Computed values

1. Zr2Rh2Au (P4/mbm): r2SCAN field gradient Vzz (Zr) 4.96 ×10²¹ V/m², field gradient's asymmetry (Zr) 0.19, quadrupole coupling size (Zr) 21.1 MHz, highest NQR line (Zr) 6.29 MHz, field gradient Vzz (Rh) 10.3 ×10²¹ V/m², field gradient's asymmetry (Rh) 0.68
2. TaFe2Pt8 (C2/m): r2SCAN field gradient Vzz (Ta) -3.19 ×10²¹ V/m², field gradient's asymmetry (Ta) 0.81, quadrupole coupling size (Ta) 244 MHz, highest NQR line (Ta) 48.7 MHz, field gradient Vzz (Fe) 0.91 ×10²¹ V/m², field gradient's asymmetry (Fe) 0.80
3. Mg2OSe (Pmmn): r2SCAN field gradient Vzz (O) -0.61 ×10²¹ V/m², field gradient's asymmetry (O) 0.34, quadrupole coupling size (O) 0.379 MHz, highest NQR line (O) 0.111 MHz, field gradient Vzz (Se) 3.44 ×10²¹ V/m², field gradient's asymmetry (Se) 0.29
4. CaFr₂Cl₄ (I4/mmm): r²SCAN+rVV10 field gradient Vzz (Fr) -3.94 ×10²¹ V/m², field gradient's asymmetry (Fr) 0.00, field gradient Vzz (Ca) -0.46 ×10²¹ V/m², field gradient's asymmetry (Ca) 0.00, quadrupole coupling size (Ca) 0.454 MHz, highest NQR line (Ca) 0.097 MHz
5. MnMgY₂C (P4/mmm): r2SCAN field gradient Vzz (Mn) -16.3 ×10²¹ V/m², field gradient's asymmetry (Mn) 0.00, quadrupole coupling size (Mn) 130 MHz, highest NQR line (Mn) 39.0 MHz, field gradient Vzz (C) -1.31 ×10²¹ V/m², field gradient's asymmetry (C) 0.00
6. PuAgAc₂O₈ (P1̄): r2SCAN field gradient Vzz (Ag) -4.29 ×10²¹ V/m², field gradient's asymmetry (Ag) 0.81, field gradient Vzz (Ac) -28.1 ×10²¹ V/m², field gradient's asymmetry (Ac) 0.61
7. Au₃Y₃Sb₄ (I4̄3d): r2SCAN field gradient Vzz (Y) 2.64 ×10²¹ V/m², field gradient's asymmetry (Y) 0.00, field gradient Vzz (Sb) -23.3 ×10²¹ V/m², field gradient's asymmetry (Sb) 0.00, quadrupole coupling size (Sb) 306 MHz, highest NQR line (Sb) 91.7 MHz
8. La2Ir2Ga (C2/c): r2SCAN field gradient Vzz (La) 14.0 ×10²¹ V/m², field gradient's asymmetry (La) 0.86, quadrupole coupling size (La) 69.7 MHz, highest NQR line (La) 13.8 MHz, field gradient Vzz (Ga) -5.25 ×10²¹ V/m², field gradient's asymmetry (Ga) 0.16